First-principles data

C1 Hf1 N1 Ti1 (P4/mmm, No. 123); SCAN (remark: doubtful: it includes the strain energy of another functional's geometry); ΔH_f: -1.51 eV atom⁻¹
Ag1 Au1 Ba2 Bi2 (P3̄m1, No. 164), 2/2 SL; optB88-vdW; ΔH_f: -0.79 eV atom⁻¹